* Cs2HOCl, (010) thin film, ≈9-Å-thick layer with the outermost Cs substituted by Rb, indices in the ordered crystal's lattice basis: PBEsol ionization potential 4.76 eV
* LaNiSiN (No. 129), neutral Si-on-Ni antisite defect, 32 atoms/cell: vdW-DF2 density of states within about 0.4 eV of the Fermi level 0.367 states/eV per atom
* Ta2NbWSe8 (No. 25): r2SCAN+rVV10 density of states within about 0.4 eV of the Fermi level 0.529 states/eV per atom
* Ba4Ir2O9 (No. 164), O-site Se (6-fold site), 1 of 18 replaced: PBEsol density of states within about 0.4 eV of the Fermi level 0.547 states/eV per atom, spin polarisation near the Fermi level -2.44 %, net spin moment of the cell 3.552 μB, largest spin moment on one atom 0.787 μB